RPBE//r2SCAN+rVV10 predicts that the reaction O-H* + O-AlEt2* → (O)2AlEt* + C2H6 (later ligand exchange; following O-H* + AlEt3 → O-AlEt2* + C2H6; the grafted Al is bonded to one O and one OH of the surface) on amorphous InGaZnO4 with 6.9 OH groups per square nanometer (surface cell area 1.16 nm²) (remark: not checked against measurements; one patch of a glass that a learned potential made) has a reaction energy to the separated products at the best site found of -0.83 eV.